Computed values

ωB97M-V//ωB97X-D3(BJ) gives the electron-induced loss of a singly charged bromine cation from gas-phase SnClBr2 leaving neutral SnClBr and 2 free electrons (remark: not checked against measurements) a 0 K thermochemical limit for the reaction of 13.03 eV.
r2SCAN+rVV10 gives the reaction O-[C3H9Si]* + MoCl5 → O-MoCl4* + [C3H9Si]Cl at a full inhibitor layer of (dimethylamino)trimethylsilane (bound by SiMe3(NMe2) + H* → SiC3H9* + C2H7N; 3.4 per nm²), less one molecule per cell, on amorphous TiO2 with 4.1 OH per nm² (1.46 nm² cell) (remark: not checked against measurements; from a constrained structure, not a true saddle; one patch of a glass that a learned potential made; the true top may be higher) an E_TS − E(separated reactants) of -0.90 eV and an energy barrier with respect to the adsorbed state of 0.04 eV.
r2SCAN+rVV10 predicts that wurtzite AlN co-doped with Sr (4.17% of cation sites) and Sn (4.17% of cation sites) (unstressed single-domain crystal, disorder represented by a single Al44Sr2Sn2N48 quasirandom cell) (remark: not checked against measurements) has a 33 component of the piezoelectric stress tensor e of 1.55 C m⁻², a 31 component of the piezoelectric stress tensor e of -0.56 C m⁻², a 15 component of the piezoelectric stress tensor e of -0.37 C m⁻² and an e31,f of -1.04 C m⁻².
optB88-vdW//rev-vdW-DF2 predicts that the splitting of surface-bound MoH into adsorbed molybdenum and hydrogen atoms on Si-terminated tetragonal MoSi2(112) (remark: this method puts whole depositions too far uphill) has a reaction energy with each species adsorbed separately of -0.14 eV.
DD-PBE0 gives F_O in amorphous In-Ga-Zn-O (In:Ga:Zn = 5:1:6) (oxygen site, nearest neighbors in the defect-free cell: Ga 1.90 Å, Zn 1.97 Å, In 2.11 Å, Zn 2.12 Å) (remark: a learned potential made the glass; not checked against measurements; one site in one model) a ΔE for filling V_O with ½F2 (q = 0 → +1, E_F = E_CBM, negative if favorable) of -4.49 eV and a ΔE for filling V_O with ½F2 (q = +2 → +1, E_F = E_CBM, negative if favorable) of -4.56 eV.
RPBE ΔSCF on r2SCAN+rVV10 geometries gives a surface Mo atom (bonded to H and 10 Mo; level with the adsorbate-free surface's top heavy atom; one of 3 alike) beside reacted HBr (split into Br (on Mo) and H (on Mo)) on pristine molybdenum (110) substrate (adsorption density 0.89 nm⁻²) (remark: other products may be lower) an E_B(Mo 3d5/2) (E_F = 0, calibrated to one experimental line) of 227.72 eV and a ΔBE(Mo 3d5/2) vs. the substrate peak of -0.17 eV.
HSE06 gives wurtzite Al0.75Sc0.25N co-doped with Zn (8.33% of cation sites) and Si (8.33% of cation sites) (unstressed single-domain crystal, disorder represented by a single Al28Sc12Si4Zn4N48 quasirandom cell) (remark: not checked against measurements) a 33 component of the piezoelectric stress tensor e of 2.13 C m⁻², a 31 component of the piezoelectric stress tensor e of -0.67 C m⁻², a 15 component of the piezoelectric stress tensor e of -0.29 C m⁻² and an e31,f of -1.73 C m⁻².
B2GP-PLYP-D3(BJ)//ωB97X-D3(BJ) gives the gas-phase dissociative electron attachment e⁻ + InEt2Cl → InEtCl + C2H5⁻ (remark: not checked against measurements) a 0 K thermochemical limit for the reaction of 2.66 eV.
rev-vdW-DF2 gives CH3CO(a) → CH3C(a) + O(a) on the Ni(111) facet a C-O bond length in the transition state (breaking bond) of 1.78 Å, a transition-state imaginary-mode wavenumber with immobile slab atoms, sign dropped of 514 1/cm, a net adsorbate charge at the transition state from Bader analysis of -0.83 e and a ZPE correction to the forward barrier of -0.04 eV.
r2SCAN with a full core hole predicts that an O atom (neighbours Ga at 1.82 Å (which has 4 O), Ga at 1.92 Å (5 O), Zn at 1.92 Å (4 O)) in amorphous In-Ga-Zn-O (In:Ga:Zn = 2:1:2) (quenched sample no. 1, free of defects, convolved with a 1 eV broadening function, energies calibrated on the observed peak of ZnO) (remark: such values missed their lab check; a learned potential made the glass) has an O K-edge onset energy (σ = 0.25 Mb) of 532.57 eV, an intensity-weighted mean energy of the O K-edge absorption (528–548 eV) of 538.54 eV, an O K-edge NEXAFS peak position (1st of 2) of 536.1 eV and an O K-edge photoabsorption peak location (no. 2 of 2) of 538.8 eV.
r2SCAN+rVV10 predicts that the reaction Si-O + H2 → Si-H + H-O of one molecule with one Si-O bond in Si2N2O glass (transition state for one representative 1.64 Å bond, attacked Si coordinated to 1 O and 3 N, leaving O coordinated to 2 Si at 157° to that bond) (remark: a learned potential made the glass) has a Bader charge on the attacked Si atom of 3.06 e, a Bader charge on the leaving O atom of -1.51 e, a net atomic charge of the molecule's attacking H from Bader analysis of -0.54 e and an atoms-in-molecules (AIM) net charge of the transferred hydrogen of 0.46 e.
PBEsol on rescaled r2SCAN geometries gives (111) cleavage through a layer of substitutional Nb on Cu sites in cubic copper (space group Fm-3m, no. 225) (4.52 Nb atoms/nm² (1 per 4 primitive surface cells), charge-neutral supercell, cleaved between atomic layers 2.06 Å apart) (remark: the same calculation in r2SCAN missed its lab check; may be of another magnetic state) a relaxed ΔW_sep per Nb atom (bulk-to-surface E_seg, negative if embrittling) of -0.05 eV and a relative change in relaxed cleavage energy compared with the pristine crystal of -1.2 %.